Q: What does r2SCAN+SOC give for the (001) surface of ZrPdIn2 (Cmcm) (6.9 Å film)?
A: The surface energy is 1.51 J/m2.

Q: What does PET-OMat-S (machine-learned potential) give for nickel on the titanium site in 1T-TiS₂ (1 of 9 replaced) (remark: doubtful: it includes the strain energy of another functional's geometry)?
A: The substitution energy is 3.82 eV.